First-principles data

When YbScRh2Te2 [P-4m2] (-0.5% biaxial strain in the (001) plane) is calculated with DFT-PBEsol, the elastic strain energy is 0.695 meV atom⁻¹ and the mean in-plane stress σ∥ (positive = tensile) is -0.970 GPa.

We ran DFT-r2SCAN on Ga2AlAs3 [Cmc21] (-1.5% uniaxial strain along [100], other dimensions held) and found that its elastic strain energy is 2.431 meV atom⁻¹ and its uniaxial stress (+ tensile, − compressive) is -2.200 GPa.

When SnCd3Se4 [I4/mmm] (-3% biaxial strain in the (001) plane) is calculated with DFT-r2SCAN (remark: doubtful), the elastic strain energy is 19.62 meV atom⁻¹.

When Li₃N (trilithium nitride) [P6/mmm] (under biaxial strain of +2% in the (0001) plane) is calculated with AM05, the elastic strain energy is 3.778 meV atom⁻¹ and the mean in-plane stress σ∥ (positive = tensile) is 2.751 GPa.

We ran DFT-r2SCAN on AlBPSb [Pm] (-3% biaxial strain in the (001) plane, other dimensions held) and found that its elastic strain energy is 23.20 meV atom⁻¹ and its mean in-plane stress σ∥ (positive = tensile) is -6.432 GPa.

When MgZn2O3 [P3m1] (+2.4% uniaxial strain along [11-20], other dimensions held) is calculated with rigid-ion Morse (force field), the elastic strain energy is 4.030 meV atom⁻¹ and the uniaxial stress (+ tensile, − compressive) is 4.509 GPa.

When HfZr₃Mo₂Si₄ [Amm2] (under biaxial strain of +2% in the (001) plane) is calculated with PET-OMAD-S (machine-learned potential), the elastic strain energy is 11.81 meV atom⁻¹ and the mean in-plane stress σ∥ (positive = tensile) is 5.554 GPa.

When Al₄NP₂Sb [Amm2] (sheared by +4.5% between the [010] and [001] axes) is calculated with PET-OMat-S (machine-learned potential), the elastic strain energy is 6.471 meV atom⁻¹ and the shear stress component is 2.354 GPa.

When Ti₇Ni₆ [R3̄m] ((0001)-plane biaxial strain: +1.5%, cell clamped out of plane) is calculated with MEAM (force field), the elastic strain energy is 6.770 meV atom⁻¹ and the mean in-plane stress σ∥ (positive = tensile) is 5.077 GPa.

We ran DFT-r2SCAN on CdGa₄As₄Se [R3m] (under uniaxial strain of +1% in the [112̄0] direction) and found that its elastic strain energy is 0.672 meV atom⁻¹ and its uniaxial stress (+ tensile, − compressive) is 0.989 GPa.

We ran r2SCAN+rVV10 on HfSnSe4 [P-3m1] (-1% biaxial strain in the (0001) plane) and found that its elastic strain energy is 2.387 meV atom⁻¹ and its mean in-plane stress σ∥ (positive = tensile) is -1.494 GPa.

We ran vdW-DF2 on In₅C₃N [P6₃mc] (under biaxial strain of -1.5% in the (101̄0) plane) and found that its elastic strain energy is 3.444 meV atom⁻¹ and its mean in-plane stress σ∥ (positive = tensile) is -1.846 GPa.

When AgAuZnSiS₄ [I4̄] (under biaxial strain of +2% in the (001) plane) is calculated with DFT-PBEsol, the elastic strain energy is 3.078 meV atom⁻¹ and the mean in-plane stress σ∥ (positive = tensile) is 1.249 GPa.

We ran PET-OMat-S (machine-learned potential) on BaSrBi₄O₁₂ [C2/m] (under biaxial strain of +1.6% in the (001) plane) and found that its elastic strain energy is 2.233 meV atom⁻¹ and its mean in-plane stress σ∥ (positive = tensile) is 1.274 GPa.

When ferroelectric lithium metaniobate [R3c] (sheared by +6.75% between the [0001] and [112̄0] axes) is calculated with PET-MAD-S 1.6 (machine-learned potential), the elastic strain energy is 8.470 meV atom⁻¹ and the shear stress component is 4.016 GPa.

We ran MACE-MPA-0 (machine-learned potential) on Co₉AgCu₂ [P1̄] (under biaxial strain of -1% in the (001) plane) and found that its elastic strain energy is 1.886 meV atom⁻¹ and its mean in-plane stress σ∥ (positive = tensile) is -2.603 GPa.

When 15R-ZnS [R3m] (+4.5% biaxial strain in the (0001) plane) is calculated with Stillinger-Weber (force field), the elastic strain energy is 25.71 meV atom⁻¹ and the mean in-plane stress σ∥ (positive = tensile) is 5.176 GPa.

We ran MACE-MPA-0 (machine-learned potential) on Mn₅Co₆Si [Immm] (under biaxial strain of +1.5% in the (001) plane) and found that its elastic strain energy is 5.931 meV atom⁻¹ and its mean in-plane stress σ∥ (positive = tensile) is 5.272 GPa.

When In2Al4N3As3 [P3m1] (+3% shear strain between [0001] and [1-100]) is calculated with PET-OMat-S (machine-learned potential), the elastic strain energy is 1.362 meV atom⁻¹ and the shear stress component is 0.804 GPa.

When ZrMoWO8 [Cm] (+1.5% uniaxial strain along [010]) is calculated with DFT-PBEsol, the elastic strain energy is 1.149 meV atom⁻¹ and the uniaxial stress (+ tensile, − compressive) is 1.394 GPa.

When CdZn3SnO6 [R3m] (+4.5% shear strain between [1-100] and [0001]) is calculated with DFT-r2SCAN, the elastic strain energy is 2.578 meV atom⁻¹ and the shear stress component is 1.461 GPa.

When Y₂C₃N₆ [C2/m] (under uniaxial strain of -1% in the [010] direction) is calculated with SevenNet-l3i5 (machine-learned potential), the elastic strain energy is 0.371 meV atom⁻¹ and the uniaxial stress (+ tensile, − compressive) is -0.914 GPa.

We ran AM05 on an ultrathin sheet of SnInBiTe₄ (+3% uniaxial strain along the shortest lattice vector) and found that its elastic strain energy is 3.053 meV atom⁻¹ and its uniaxial stress as force per unit width (positive for tension) is 1.476 N/m.

We ran CHGNet 0.3.0 (machine-learned potential) on Ni₂In₃ [P3̄m1] (under uniaxial strain of -1.2% in the [0001] direction) and found that its elastic strain energy is 0.771 meV atom⁻¹ and its uniaxial stress (+ tensile, − compressive) is -1.161 GPa.

When Ti2Sn [P63/mmc] (+2.4% shear strain between [1-100] and [0001]) is calculated with DFT-r2SCAN, the elastic strain energy is 1.869 meV atom⁻¹ and the shear stress component is 1.366 GPa.

We ran PET-MAD-S 1.6 (machine-learned potential) on NbW₂Mo₄ [C2/m] (under uniaxial strain of -1.6% in the [001] direction) and found that its elastic strain energy is 3.252 meV atom⁻¹ and its uniaxial stress (+ tensile, − compressive) is -4.146 GPa.

We ran r2SCAN+D3(BJ) on C₉H₉NO₂ [P1̄] (under biaxial strain of +1.2% in the (001) plane) and found that its elastic strain energy is 0.179 meV atom⁻¹ and its mean in-plane stress σ∥ (positive = tensile) is 0.298 GPa.

When inverse spinel dimagnesium titanate [Imma] (under biaxial strain of +1.5% in the (001) plane) is calculated with DFT-PBEsol, the elastic strain energy is 2.868 meV atom⁻¹ and the mean in-plane stress σ∥ (positive = tensile) is 2.985 GPa.

When Pb6Cd4Se4TeS5 [Pm] (-4.5% uniaxial strain along [100], other dimensions held) is calculated with DFT-PBEsol (remark: doubtful: two programs disagree under PBEsol), the elastic strain energy is 16.88 meV atom⁻¹.

We ran SevenNet-0 (machine-learned potential) on ZrTiGe₂O₈ [I4̄] (under biaxial strain of +2.4% in the (001) plane) and found that its elastic strain energy is 14.28 meV atom⁻¹ and its mean in-plane stress σ∥ (positive = tensile) is 8.846 GPa.

We ran DFT-HSE06 on LaPdSi₂ [Cmcm] (under biaxial strain of +2.25% in the (001) plane) and found that its elastic strain energy is 9.885 meV atom⁻¹ and its mean in-plane stress σ∥ (positive = tensile) is 3.540 GPa.

When Mg4RhPd2Ag [R-3m] (+2% biaxial strain in the (0001) plane) is calculated with PET-OMat-S (machine-learned potential), the elastic strain energy is 7.139 meV atom⁻¹ and the mean in-plane stress σ∥ (positive = tensile) is 3.394 GPa.